{"formula": "quartz (O2Si)", "sg": "P3221, trigonal", "case": "C–Li defect pair (C_Si–Li_i), charge -1, C1 symmetry, atom: the defect's C, with 2 O as neighbours", "xc": "r2SCAN", "single-atom (Einstein) wavenumber (stiffest axis, with all other atoms held) [cm-1]": 973, "single-atom (Einstein) wavenumber (middle axis, with all other atoms held) [cm-1]": 868, "single-atom (Einstein) wavenumber (softest axis, with all other atoms held) [cm-1]": 297}
{"formula": "α-Al2O3", "case": "F atom occupying an O lattice site (FO), charge +1, C2 symmetry, atom: the defect's F, with 4 Al as neighbours", "xc": "r2SCAN", "single-atom (Einstein) wavenumber (stiffest axis, with all other atoms held) [cm-1]": 407, "single-atom (Einstein) wavenumber (middle axis, with all other atoms held) [cm-1]": 356, "single-atom (Einstein) wavenumber (softest axis, with all other atoms held) [cm-1]": 304}
{"formula": "monoclinic HfO2", "sg": "P21/c, monoclinic", "case": "Be atom occupying a Hf lattice site (BeHf), charge -2, C1 symmetry, atom: the defect's Be, with 3 O and 1 Hf as neighbours", "xc": "r2SCAN", "single-atom (Einstein) wavenumber (stiffest axis, with all other atoms held) [cm-1]": 886, "single-atom (Einstein) wavenumber (middle axis, with all other atoms held) [cm-1]": 701, "single-atom (Einstein) wavenumber (softest axis, with all other atoms held) [cm-1]": 490}
{"formula": "diamond cubic Si", "sg": "Fd-3m", "case": "interstitial Si, charge -1, C2v symmetry, atom: the defect's Si, with 5 Si as neighbours", "xc": "r2SCAN", "single-atom (Einstein) wavenumber (stiffest axis, with all other atoms held) [cm-1]": 380, "single-atom (Einstein) wavenumber (middle axis, with all other atoms held) [cm-1]": 245, "single-atom (Einstein) wavenumber (softest axis, with all other atoms held) [cm-1]": 217}
{"formula": "4H-CSi", "case": "Ti–H defect pair (Ti_Si–H_i), 4H polytype, charge +1, Cs symmetry, atom: the defect's H, with 1 C and 1 Ti as neighbours", "xc": "r2SCAN", "single-atom (Einstein) wavenumber (stiffest axis, with all other atoms held) [cm-1]": 3165, "single-atom (Einstein) wavenumber (middle axis, with all other atoms held) [cm-1]": 606, "single-atom (Einstein) wavenumber (softest axis, with all other atoms held) [cm-1]": 518}
{"formula": "Si2N2O", "sg": "Cmc21", "case": "C on N's site, charge -1, C1 symmetry, atom: the defect's C, with 3 Si as neighbours", "xc": "r2SCAN", "single-atom (Einstein) wavenumber (stiffest axis, with all other atoms held) [cm-1]": 1037, "single-atom (Einstein) wavenumber (middle axis, with all other atoms held) [cm-1]": 1003, "single-atom (Einstein) wavenumber (softest axis, with all other atoms held) [cm-1]": 413}
{"formula": "monoclinic Ga2O3", "case": "F–H defect pair (F_O–H_i), charge 0, at a 3-fold site of O, C1 symmetry, atom: the defect's H, with 2 Ga as neighbours", "xc": "r2SCAN", "single-atom (Einstein) wavenumber (stiffest axis, with all other atoms held) [cm-1]": 1815, "single-atom (Einstein) wavenumber (middle axis, with all other atoms held) [cm-1]": 1313, "single-atom (Einstein) wavenumber (softest axis, with all other atoms held) [cm-1]": 1005}
{"formula": "GaInO4Zn", "sg": "P2/m, monoclinic", "case": "Si–vacancy defect pair (SiGa–VO), Ga and Zn ordered in rows, charge +1, C1 but nearly Cs symmetry, atom: the defect's Si, with 4 O as neighbours", "xc": "r2SCAN", "single-atom (Einstein) wavenumber (stiffest axis, with all other atoms held) [cm-1]": 655, "single-atom (Einstein) wavenumber (middle axis, with all other atoms held) [cm-1]": 634, "single-atom (Einstein) wavenumber (softest axis, with all other atoms held) [cm-1]": 615}
{"formula": "β-Si3N4", "sg": "P63/m", "case": "O on N's site next to a vacancy of N, charge 0, C1 but nearly Cs symmetry, atom: the defect's O, with 2 Si as neighbours", "xc": "PBEsol at r2SCAN's lattice", "single-atom (Einstein) wavenumber (stiffest axis, with all other atoms held) [cm-1]": 800}
{"formula": "bixbyite In2O3", "sg": "Ia-3, cubic", "case": "Si–H defect pair (Si_In–H_i), charge +2, C1 symmetry, atom: the defect's H, with 1 O as neighbours", "xc": "r2SCAN", "single-atom (Einstein) wavenumber (stiffest axis, with all other atoms held) [cm-1]": 3289, "single-atom (Einstein) wavenumber (middle axis, with all other atoms held) [cm-1]": 986, "single-atom (Einstein) wavenumber (softest axis, with all other atoms held) [cm-1]": 915}
{"formula": "AlN", "case": "O–H defect pair (O_N–H_i), charge 0, Cs symmetry, atom: the defect's H, with 3 Al as neighbours", "xc": "r2SCAN", "single-atom (Einstein) wavenumber (stiffest axis, with all other atoms held) [cm-1]": 1931, "single-atom (Einstein) wavenumber (middle axis, with all other atoms held) [cm-1]": 1501, "single-atom (Einstein) wavenumber (softest axis, with all other atoms held) [cm-1]": 1261}
{"formula": "monoclinic ZrO2", "sg": "P21/c", "case": "Cl on O's site next to Mg on Zr's site, charge +3, at a 3-fold site of O, C1 symmetry, atom: the defect's Cl, with 2 O, 1 Mg and 3 Zr as neighbours", "xc": "HSE06 at r2SCAN's lattice", "single-atom (Einstein) wavenumber (stiffest axis, with all other atoms held) [cm-1]": 528}